Calculated properties

crystal, symmetry, system, method, calculated maximum gap around the Fermi energy [eV], calculated energy gap between occupied and unoccupied states [eV]
AcKCl4, "P4/mmm, #123", "sodium-for-potassium substitution (NaK), 25% Na", HISS, 6.409, 6.409